First-principles data

[mBEEF] tetragonal AlPd2Nb (P4/mmm), Nb_Pd (q = 0), 32-atom cell, from the pure elements (remark: doubtful: it includes the strain energy of another functional's geometry): formation energy = 1.64 eV
[DFT (r2SCAN)] orthorhombic VTaB3 (Cmcm), Va_V (q = 0), 50-atom cell, from the pure elements: formation energy = 3.62 eV
[DFT (LDA)] zinc-blende BePo (F-43m), neutral Po interstitial, 32-atom cell, Po-rich (remark: doubtful: it includes the strain energy of another functional's geometry): formation energy = 6.11 eV
[DFT (PBEsol)] tetragonal ordered Ta0.2Nb0.8Mo (P4/mmm), Ta_Mo (q = 0) (site 3 of 3), 40-atom cell, from the pure elements: formation energy = 0.25 eV
[PET-OMat-S (machine-learned potential)] cubic Cu3AsS4 (P-43m), Zn_i (q = 0), 32-atom cell, from the pure elements (remark: doubtful: a label or description may not fit the structure that was computed): formation energy = 0.22 eV
[DFT (PBEsol)] orthorhombic ordered Cd0.75Hg0.25Se (Pmc2_1), Hg_Cd (q = 0) (site 1 of 2), 32-atom cell, from the pure elements: formation energy = 0.74 eV
[PET-OMAD-S (machine-learned potential)] tetragonal VMgGe (P4/nmm), Ge_i (q = 0), 24-atom cell, from the pure elements: formation energy = 2.84 eV
[hybrid DFT (HSE06)] rhombohedral Pd2V2C (R-3m), B_i (q = 0), 35-atom cell, from the pure elements (remark: doubtful: it includes the strain energy of another functional's geometry): formation energy = -0.52 eV